Computed values

amorphous InGaZnO4 (cooled at 3 K/ps), Ga atom (bonded to 4 O; 3.03 Å from the defect) (the higher in coupling of 2 such) at an O vacancy (charge +2; the missing O was bonded to 1 In, 1 Ga and 1 Zn; nearest metals Zn at 2.3 Å, Zn at 2.8 Å, Ga at 3.0 Å, Ga at 3.0 Å and In at 3.2 Å) | LAK on r²SCAN geometries (remark: such values missed their lab check; a learned potential made the glass) | quadrupole coupling C_Q of ⁷¹Ga 24.5 MHz